r2SCAN predicts that the Ca4MgO5(130) surface (space group I4, No. 79) has an ionisation energy of 4.32 eV. r2SCAN+D4 predicts that the (20-1) surface of GeSi2As3 (space group C2/m) has an ionisation energy of 5.31 eV. r2SCAN predicts that the chalcopyrite cadmium germanium phosphide(110) surface (space group I-42d, No. 122) has an ionisation energy of 5.59 eV. r2SCAN+rVV10 predicts that the (110) surface of ZnSO4 (space group F-43m) has an ionisation energy of 8.30 eV. r2SCAN+rVV10 gives the BrGaTe(010) surface (space group Pnnm, No. 58) an ionisation energy of 6.59 eV. r2SCAN+rVV10 gives the AuLi3S2(121) surface (space group Ibam, No. 72) an ionisation energy of 4.66 eV. r2SCAN predicts that the (111) surface of SrGa4O7 (space group C2/c) has an ionisation energy of 5.88 eV. r2SCAN gives the AlP3Si(001) surface (space group Pnma, No. 62) an ionisation energy of 5.33 eV. r2SCAN predicts that the Cd2OTe(102) surface (space group I-42d, No. 122) has an ionisation energy of 5.41 eV. r2SCAN gives the GaO3Si(100) surface (space group I41/a, No. 88) an ionisation energy of 5.63 eV. r2SCAN+rVV10 predicts that the (001) surface of MgScAlO4 (space group P21/m) has an ionisation energy of 6.97 eV. r2SCAN predicts that the (100) surface of anhydrite (calcium sulfate) has an ionisation energy of 7.75 eV. r2SCAN predicts that the AsBePSn(010) surface (space group Cc, No. 9) has an ionisation energy of 5.24 eV. r2SCAN+D4 gives the (310) surface of As2TeSe6 (space group C2/m) an ionisation energy of 5.50 eV. r2SCAN predicts that the Cu3NdS3(11-21) surface (space group P-31m, No. 162) (remark: 4f levels left out) has an ionisation energy of 4.11 eV. r2SCAN+rVV10 predicts that the AsGeSe(010) surface (space group P2221, No. 17) has an ionisation energy of 5.90 eV. r2SCAN+U predicts that the CrGdO6Te(10-12) surface (space group P-31c, No. 163) has an ionisation energy of 5.36 eV. r2SCAN+rVV10 gives the L-antimony(III) oxyfluoride(101) surface an ionisation energy of 5.81 eV. r2SCAN gives the O5Ra2Y2(010) surface (space group Pbam, No. 55) an ionisation energy of 4.08 eV. r2SCAN+rVV10 gives the (001) surface of ZrSe3 (zirconium triselenide) (space group P21/m, No. 11) an ionisation energy of 5.62 eV. r2SCAN predicts that the zinc blende magnesium sulfide(110) surface has an ionisation energy of 6.60 eV. r2SCAN+rVV10 predicts that the AlGeTe(0001) surface (space group R-3m, No. 166) has an ionisation energy of 5.02 eV. r2SCAN+rVV10 predicts that the (10-10) surface of LuAl3C3 (space group P63/mmc) has an ionisation energy of 3.97 eV. r2SCAN+rVV10 gives the Br2NbSe2(001) surface (space group P-1, No. 2) an ionisation energy of 5.46 eV. r2SCAN gives the ordered Mg0.8Cd0.2S(11-20) surface (space group R3m, No. 160) an ionisation energy of 6.35 eV. r2SCAN+U gives the (001) surface of Ca2MoO4 (space group Pbca) an ionisation energy of 3.05 eV. r2SCAN+rVV10 predicts that the Al2Mg2Se3Te2(0001) surface (space group P-3m1, No. 164) has an ionisation energy of 5.37 eV. r2SCAN+rVV10 gives the (010) surface of C2HN7O6 (space group P21/c) an ionisation energy of 8.80 eV. r2SCAN+rVV10 predicts that the (101) surface of Pb3GeO5 (space group P21) has an ionisation energy of 5.51 eV. r2SCAN+rVV10 gives the (201) surface of BaNbO2N (space group P4/mmm) an ionisation energy of 4.64 eV. r2SCAN+rVV10 predicts that the (001) surface of SrY2O4 (strontium yttrium oxide) (space group Pnma, No. 62) has an ionisation energy of 5.43 eV. r2SCAN gives the AsO5Sb(001) surface (space group P212121, No. 19) an ionisation energy of 8.61 eV.